- rhombohedral ordered Sn$_{0.5}$Ge$_{0.25}$Si$_{0.25}$ in R3m: PET-MAD-S 1.6 (machine-learned potential) V/N 28.3 A^3/atom
- tetragonal BeNa$_{2}$F$_{4}$ in I$\bar{4}$2m: GGA-PBEsol (remark: doubtful: the cell is unstable against strain in DFT) C$_{11}$ 92.97 GPa, C$_{12}$ 18.90 GPa, C$_{13}$ -3.66 GPa, C$_{33}$ 22.42 GPa, C$_{44}$ -10.28 GPa